DFT results

bare W(110) vs. amorphous Si3N4, NH2 and NH densities 4.3 and 4.3 nm⁻², initial uptake of tetrakis(dimethylamido)molybdenum after the inhibitor bis(dimethylamino)dimethylsilane (100 Pa; a full layer wherever it stays), precursor supplied at 10 Pa; transition-state theory on optB88-vdW//r²SCAN+rVV10 (no better than guessing on published processes) (remark: r2SCAN+rVV10 missed its lab check on sticking probabilities; first steps on ideal surfaces, not a film's selectivity; one patch of a glass that a learned potential made; the reference surface relaxed to a lower form; the slab has a lower form; this approach missed its lab check on selectivity; uptake on W(110) may be too high); log10 of the uptake rate on W(110) over that on Si3N4 (150 °C) -17.8; log10 of the uptake rate on W(110) over that on Si3N4 (250 °C) -15.1; log10 of the uptake rate on W(110) over that on Si3N4 (350 °C) -13.2